## orthorhombic Zn₅S₃SeTe [Imm2]
r2SCAN results
unit-cell parameter a: 3.967 Å
cell length b: 3.968 Å
length of lattice vector c: 27.73 Å
crystal density: 4.790 g cm⁻³
⟨dNN⟩: 2.400 Å

## CdHgAsI [R3m]
PBE results
unit-cell parameter a: 4.593 Å
length of lattice vector c: 23.24 Å
crystal density: 6.041 g cm⁻³
⟨dNN⟩: 2.724 Å
minimum first-shell distance around I: 3.137 Å
maximum first-shell bond length around iodine: 3.285 Å

## AgCu5Al2 [R-3m]
PBEsol results
unit-cell parameter a: 4.165 Å
length of lattice vector c: 20.51 Å
crystal density: 7.753 g cm⁻³
⟨dNN⟩: 2.489 Å

## orthorhombic BiSbSe₂I₂ [Pmn2₁], (010) plane strained biaxially by -1.5%
PBE+D3(BJ) results
unit-cell parameter a: 4.089 Å
cell length b: 8.728 Å
length of lattice vector c: 10.33 Å
crystal density: 6.688 g cm⁻³
⟨dNN⟩: 2.870 Å
minimum first-shell distance around Sb: 2.643 Å

## tetragonal CoNiSi₄ [I4₁/amd], +0.8% axial strain in the [110] direction
PBE results
unit-cell parameter a: 5.411 Å
length of lattice vector c: 10.68 Å
crystal density: 4.887 g cm⁻³
⟨dNN⟩: 2.321 Å
minimum first-shell distance around Si: 2.317 Å
maximum first-shell bond length around silicon: 2.348 Å

## rhombohedral Ge₃Sn₃N₈ [R3̄m], (112̄0) plane strained biaxially by -1%
PBEsol results
unit-cell parameter a: 6.084 Å
length of lattice vector c: 14.81 Å
crystal density: 7.143 g cm⁻³
⟨dNN⟩: 1.965 Å
minimum first-shell distance around N: 1.862 Å
maximum first-shell bond length around nitrogen: 2.154 Å

## Nd2Mo2Fe15 [R-3m]
PBE results
unit-cell parameter a: 8.546 Å
length of lattice vector c: 12.63 Å

## Li5CrFe4O10 [R-3m]
PBE+U results
unit-cell parameter a: 2.977 Å
length of lattice vector c: 73.18 Å